First-principles data

(110) RhPtNi$_2$ surface [P4mm, No. 99], film 3.8 angstroms in thickness | PBEsol+SOC | work function 5.37 eV
(010) ScTiIr surface [Pnma, No. 62], film 8.6 angstroms in thickness | HSE06 hybrid DFT | work function 3.80 eV
PtAg$_5$, (10-10) thin film, approximately 13 Å in thickness, {11-20}-oriented in the parent hexagonal frame, mercury in place of the outermost silver | GGA-PBEsol | work function 4.27 eV
(010) RuRhPtAl$_3$ surface [Amm2, No. 38], film 8.3 angstroms in thickness | DFT-LDA | work function 4.93 eV